Simulation summary

## P-4m2 InGaAs2(001) [zincblende (100)] on F-43m CuBr(100), fit 2
hybrid DFT (HSE06) results
remark: not checked against measurements
VBM of InGaAs$_2$ relative to CuBr: -0.01 eV